First-principles data

r2SCAN+rVV10 run on m-HfO2 (111) slab in vacuum (P21/c, 6 cation layers), pristine surface (remark: not checked against measurements; the k-mesh can miss a band edge) finished: electron affinity (from the bulk band edge, mean of both faces) = 2.83 eV
BEEF-vdW on rescaled rev-vdW-DF2 geometries run on Hf substituting for one Al atom at a depth of 5.5 Å in Al-terminated γ-TiAl(110), reference cell for Miller indices: 4 atoms (remark: the same calculation in rev-vdW-DF2 missed its lab check on pure metals) finished: substitution energy (Hf taken from solid Hf, Al returned to solid Al) = 1.43 eV
RPBE run on (31-41) twin boundary in hcp Zr (remark: the same calculation in r2SCAN missed its lab check; a lower structure may exist; may depend on the cell's size; the boundary is a wide layer) finished: grain boundary energy = 0.524 J/m²
PBE0-D3(BJ) run on the gas-phase reaction Hf(vinyl)(OMe)3 → Hf(OMe)3 + vinyl (remark: not checked against measurements) finished: bond dissociation enthalpy at 298 K = 343.5 kJ/mol, reaction entropy at 298 K and 1 bar = 201 J/(mol K)
B3LYP-D4/C-PCM with no outer waters run on uncharged aqueous species [Co(NO3)(OH)(H2O)4], octahedral, quartet, ligand bound by 1 O; ligand, in any protonation state: nitrate finished: highest harmonic wavenumber = 3833 cm-1
transition-state theory on rev-vdW-DF2//r2SCAN+rVV10 run on hydroxylated (101) surface of α-cristobalite SiO2, 4.9 OH nm⁻², all single silanols, reaction O-Si(nPr)(OMe)2* + H2O + H2O → O-Si(nPr)(OH)(OMe)* + MeOH + H2O (co-reactant's ligand exchange; following O-H* + Si(nPr)(OMe)3 → O-Si(nPr)(OMe)2* + MeOH; the grafted Si is bonded to one O of the surface), lateral cell area of 1.63 nm² (remark: r2SCAN+rVV10 missed its lab check on barriers) finished: log10 of the rate constant of crossing the barrier in s⁻¹ (from the adsorbed state, 100 °C) = -6.3, log10 of the rate constant of crossing the barrier in s⁻¹ (from the adsorbed state, 200 °C) = -2.6, log10 of the rate constant of crossing the barrier in s⁻¹ (from the adsorbed state, 300 °C) = -0.1, log10 of the rate constant of crossing the barrier in s⁻¹ (from the adsorbed state, 400 °C) = 1.6
HSE06 (relaxed in HSE06) run on amorphous gallium zinc oxide (1:5 Ga:Zn) with one O replaced by F, where the host O had bonds of 1.80 Å to Ga and 1.89 and 1.98 Å to Zn, Fermi level at the bottom of the conduction band, with respect to 1/2 F2 and 1/2 O2 (remark: a learned potential made the glass; not checked against measurements; one site in one model) finished: formation energy (charge +1) = -0.56 eV
r²SCAN run on 2H-WSe2, O_{Se}-V_{W} pair, 2H polytype, at the measured lattice, charge 0, Cs symmetry, local vibrational mode: the 3rd highest of 4 (remark: the ground state's spin is unsure; may lie within the host's longitudinal optical band) finished: harmonic wavenumber = 323 cm-1
HSE06 run on HfZrO4 (space group Pc), point defect F_{O}, polar orthorhombic phase, Hf and Zr in alternate (001) planes, charge 0, spin 1/2, on the O site with 1 Hf and 2 Zr at a mean 2.11 Å, about C1 symmetry, nucleus: Zr with 7 O at 2.07 to 2.22 Å, 3.33 Å from the atom with the most spin (remark: not checked against measurements) finished: quadrupole coupling eQVzz/h of ⁹¹Zr = 13.1 MHz, field-gradient asymmetry η = 0.60
r²SCAN run on interstitial H in amorphous In-Ga-Zn oxide (In:Ga:Zn = 1:2:1), 171-atom sample no. 2 (remark: a learned potential made the glass; not checked against measurements; the RPA puts such levels lower in energy) finished: transition level below conduction band (+1/-1, between each charge's most stable site, counting only the hydride at -1) = -1.00 eV, transition level below conduction band (+1/-1, between each charge's most stable site) = -0.69 eV
HSE06 on r2SCAN+rVV10 geometries run on Er-doped tetragonal (P42/nmc) ZrO2 with Er on 18.8% of cation sites and compensating vacancies on 4.69% of O sites, fully relaxed, single Zr26Er6O61 SQS (remark: the same calculation in r2SCAN+rVV10 missed its lab check; the polar phase is strongly distorted; a more distorted form of the stress-free polar phase is lower; nearer to cubic than to tetragonal) finished: energy relative to the polar Pca21 phase = -63.4 meV per formula unit
rev-vdW-DF2 run on F in place of one N atom in the top plane of the N-terminated ε-TaN(10-11) surface (remark: metastable, as the impurity lies lower away from the site) finished: height of F above the clean surface's top atoms = 0.22 Å, displacement of F from the lattice site = 0.24 Å, distance from F to the nearest Ta = 2.16 Å, Bader charge of F = -0.78 e, largest displacement of a host atom = 0.11 Å
scalar-relativistic r2SCAN run on isolated O⁰–Te⁰ atom pair, head-on approach along the lowest potential curve found, at the stated c.m. energy (remark: not checked against measurements) finished: distance of closest approach (at 1 eV) = 1.443 Å, distance of closest approach (at 3 eV) = 1.399 Å, distance of closest approach (at 10 eV) = 1.297 Å, distance of closest approach (at 30 eV) = 1.146 Å, distance of closest approach (at 100 eV) = 0.925 Å, distance of closest approach (at 300 eV) = 0.688 Å
r2SCAN-D4//ωB97X-D3(BJ) run on gas-phase electron-impact dissociative ionization e + H2SO4 → SO2(OH)⁺ + OH + 2e, parent molecule: sulfuric acid (remark: not checked against measurements) finished: thermochemical threshold energy at 0 K = 13.22 eV
ωB97X-D3(BJ) run on gaseous MgI(NH2)⁺, doublet, cation of: amidoiodomagnesium finished: Hirshfeld charge on the Mg atom = 0.79 e, Hirshfeld charge on the I atom = -0.14 e, Hirshfeld charge on the amido ligand = 0.35 e, Hirshfeld spin population on the Mg atom = 0.04, Hirshfeld spin population on the I atom = 0.00, Hirshfeld spin population on the amido ligand = 0.96
r²SCAN run on amorphous In-Zn oxide (In:Zn = 1:1), In atom (with a share of the trapped electrons; neighbours O at 2.21, 2.27, 2.36 and 2.41 Å; nearest metal Zn at 2.82 Å; 1.48 Å from the defect) at an O vacancy (charge 0; the missing O was bonded to 1 In and 3 Zn; nearest metals In at 1.5 Å, Zn at 1.7 Å, Zn at 2.4 Å, Zn at 2.4 Å and In at 3.4 Å) (remark: a learned potential made the glass) finished: gain of s electrons in the atom's sphere (relative to the same atom without the defect) = 0.21
HSE06 on r2SCAN+rVV10 geometries run on antipolar orthorhombic (Pbca) Hf0.5Zr0.5O2 with Ga on 12.5% of the cation sites and compensating vacancies on 3.12% of the O sites, stress-free, one quasi-random Hf14Zr14Ga4O62 cell (remark: not checked against measurements) finished: calculated band gap (counting any defect levels) = 5.44 eV
RPBE ΔSCF on r2SCAN+rVV10 geometries run on CoSi2(111) without adsorbates, its outer trilayer consisting of one Co plane between two Si planes, surface Co atom (bonded to 7 Si, and to Ge of the adsorbate; 0.5 Å below the adsorbate-free surface's top heavy atom) beside reacted GeH4 (split into GeH2 (on Co and Si) and 2 × H (on Si)), surface concentration Γ = 0.91 nm⁻² (remark: its lab check passed, but had no case like this; its calibration, in a metal, may not carry over; other products may be lower) finished: core-level Co 2p3/2 binding energy (from the Fermi level, calibrated to one measured line) = 778.69 eV
transition-state theory on RPBE//r2SCAN+rVV10 run on otherwise H-covered Ge(110), reaction NH3(g) → NH2* + H* (dissociative adsorption) at two bonded surface atoms (bare Ge and bare Ge), 1.36 nm² cell (remark: r2SCAN+rVV10 missed its lab check on barriers) finished: log10 of the rate of crossing the barrier in s⁻¹ (from the gas at 1 Torr, per free site, 300 °C) = -6.4, log10 of the rate of crossing the barrier in s⁻¹ (from the gas at 1 Torr, per free site, 400 °C) = -5.1, log10 of the rate of crossing the barrier in s⁻¹ (from the gas at 1 Torr, per free site, 500 °C) = -4.2, log10 of the rate constant of crossing the barrier in s⁻¹ (from the adsorbed state, 300 °C) = 0.1, log10 of the rate constant of crossing the barrier in s⁻¹ (from the adsorbed state, 400 °C) = 2.0, log10 of the rate constant of crossing the barrier in s⁻¹ (from the adsorbed state, 500 °C) = 3.4
HSE06 run on β-Si3N4, point defect Y_{Si}, charge -2, spin 1/2, about Cs symmetry, nucleus: Si with 4 N at 1.70 to 1.74 Å, 5.29 Å from the atom with the most spin, mean of 2 alike (remark: this charge is never the stable one; the isotropic part lacks core polarization) finished: isotropic ²⁹Si hyperfine coupling a = -9.44 MHz, axial ²⁹Si hyperfine coupling b (A∥ = a + 2b) = -0.76 MHz
HSE06 run on oxygen interstitial defect in a-In-Zn-O, In/Zn = 1/3, at a site where it rests at charge 0 as a peroxide ion, with O bonded to Zn at 2.06 Å, Zn at 2.06 Å, In at 2.40 Å, and O bonded to Zn at 1.96 Å, Zn at 2.16 Å, Zn at 2.24 Å, Fermi level at the conduction band minimum, against ½O2 (remark: a learned potential made the glass; not checked against measurements, and a related check on crystals missed; one site in one model; includes a lasting rearrangement of the glass) finished: formation energy (charge -2) = -0.56 eV
PBE0-D3(BJ) run on gaseous [Ba(OH)2]2 finished: dipole moment = 8.64 D, HOMO energy = -6.05 eV, calculated HOMO-LUMO gap = 5.03 eV, zero-point energy = 124.7 kJ/mol, standard entropy at 298 K = 468 J/(mol K), harmonic wavenumber of the strongest infrared band = 335 cm-1
rev-vdW-DF2 run on N2O adsorbed on Ru(0001) precovered with 1.3 hfac per nm², 1.59 nm² cell, hfac: hexafluoroacetylacetonate finished: net Bader charge on the adsorbate = -1.15 e, work function change on adsorption = 0.11 eV, highest harmonic wavenumber of the adsorbate = 844 cm-1
HSE06 on r2SCAN geometries run on amorphous In-Ga-Zn oxide (In:Ga:Zn = 2:1:3), O atom (bonded to 1 In, 1 Ga and 2 Zn; 3.62 Å from the defect) at interstitial H (charge +1; as a hydroxyl; nearest metals Zn at 2.5 Å, Zn at 2.5 Å, In at 2.7 Å, Zn at 2.7 Å and In at 3.0 Å) (remark: such values missed their lab check; a learned potential made the glass) finished: quadrupole coupling C_Q of ¹⁷O = 2.44 MHz